First-principles data

Within PBEsol, Hf3TiN4 [R-3m] is found to have a density of states within about 0.2 eV of the Fermi level of 0.309 states/eV per atom.
Within PBEsol, Au4CoIn2Sn [Pmm2] is found to have a density of states within about 0.2 eV of the Fermi level of 0.792 states/eV per atom, a spin polarisation near the Fermi level of -57.96 % and a largest spin moment on one atom of 1.797 μB.
YIn3N4 [Pm-3m] was studied in LDA (remark: doubtful), where its density of states within about 0.2 eV of the Fermi level equals 0.028 states/eV per atom.
Ag3Sn4 [Amm2] was studied in r2SCAN, where its density of states within about 0.2 eV of the Fermi level equals 0.337 states/eV per atom.
HfVB2 [Pmn2_1] (+1.5% [001]/[010] shear strain) was studied in PBEsol, where its density of states within about 0.2 eV of the Fermi level equals 0.413 states/eV per atom, its energy relative to the unstrained cell equals 1.426 meV/atom and its shear stress equals 2.832 GPa.
Within optB88-vdW, alpha-ZrSi [Pnma] (+1.5% biaxial strain in the (010) plane) is found to have a density of states within about 0.2 eV of the Fermi level of 0.282 states/eV per atom.
Within r2SCAN, MnP-type nickel germanide ((001) in-plane biaxial strain of +1%) is found to have a density of states within about 0.2 eV of the Fermi level of 0.269 states/eV per atom.
Within LDA, MoV4N5 [R-3m] (at a pressure of 8 GPa) is found to have a density of states within about 0.2 eV of the Fermi level of 0.766 states/eV per atom.
A sheet of Ta2Te3Se was studied in LDA, where its density of states within about 0.2 eV of the Fermi level equals 0.695 states/eV per atom.
Within AM05, MnAu2 [I4/mmm] is found to have a density of states within about 0.2 eV of the Fermi level of 0.318 states/eV per atom, a mean Fermi velocity of 7.924 10⁵ m/s, a spin polarisation near the Fermi level of -2.58 % and a largest spin moment on one atom of 3.748 μB. In experiments on MnAu2 (I4/mmm), the ordered moment is 3.04 μB (tetragonal, for Mn, 290 K).
W2MoN3 [P-6m2] (uniaxially strained by -3% along [1-100], zero transverse strain) was studied in LAK, where its density of states within about 0.2 eV of the Fermi level equals 0.514 states/eV per atom.
ScNbSn4 [I422] (-1.5% biaxial strain in the (110) plane) was studied in optB88-vdW, where its density of states within about 0.2 eV of the Fermi level equals 0.733 states/eV per atom.
Within PBE, Ru2PdPtSi2 [P-6m2] is found to have a density of states within about 0.2 eV of the Fermi level of 0.661 states/eV per atom.
α-tantalum hemicarbide ((0001) in-plane biaxial strain of +1%) was studied in PBEsol, where its density of states within about 0.2 eV of the Fermi level equals 0.241 states/eV per atom, its mean Fermi velocity equals 4.365 10⁵ m/s, its energy relative to the unstrained cell equals 4.523 meV/atom and its mean in-plane stress, positive in tension equals 5.611 GPa.
Within PBEsol, Ni3Ag3In2 [R3m] (at a pressure of 3 GPa) is found to have a density of states within about 0.2 eV of the Fermi level of 0.586 states/eV per atom.
Within RPBE, Ta2NbW2C5 [R-3m] is found to have a density of states within about 0.2 eV of the Fermi level of 0.323 states/eV per atom.
Within PBE, Mo3Pt [Pm-3m] is found to have a density of states within about 0.2 eV of the Fermi level of 0.829 states/eV per atom, a shear modulus (Hill average) of 115.3 GPa, a Young's modulus (Hill average) of 302.1 GPa, an elastic constant C11 of 350.1 GPa, an elastic constant C12 of 221.7 GPa and an elastic constant C44 of 170.6 GPa.
Li2PbSn [P4/mmm] (-3% uniaxial strain along [110]) was studied in rVV10 (remark: doubtful: the k-mesh, or the interpolation on it, may be too coarse), where its density of states within about 0.2 eV of the Fermi level equals 0.395 states/eV per atom and its mean Fermi velocity equals 9.473 10⁵ m/s.
AuAg3 [Cmmm] was studied in AM05, where its density of states within about 0.2 eV of the Fermi level equals 0.281 states/eV per atom.
AgY2Ge2 [P4/mbm] ((100) in-plane biaxial strain of -1%) was studied in r2SCAN (remark: doubtful: the average over energy may be far from the value at the Fermi level itself, and can even change the other way), where its density of states within about 0.2 eV of the Fermi level equals 0.465 states/eV per atom.
Ir4Cd [R-3m] ((0001) in-plane biaxial strain of +0.75%) was studied in PBEsol, where its density of states within about 0.2 eV of the Fermi level equals 0.909 states/eV per atom, its energy relative to the unstrained cell equals 3.205 meV/atom and its mean in-plane stress, positive in tension equals 4.578 GPa.
Within r2SCAN+SOC, LuOs3B2 [P6/mmm] is found to have a density of states within about 0.2 eV of the Fermi level of 0.512 states/eV per atom.
Within PBE, Zr5C2N3 [R-3m] is found to have a density of states within about 0.2 eV of the Fermi level of 0.238 states/eV per atom.
Within LDA, TaSiC2 [P3m1] (on the lattice of VSiC2) is found to have a density of states within about 0.2 eV of the Fermi level of 0.277 states/eV per atom.